Calculated properties

formula & symmetry & case & functional & calculated smallest direct gap [eV] \\
\hline
PbCaTi$_2$O$_6$ & #123 & under 1.5 GPa & DFT-PBE & 2.074 \\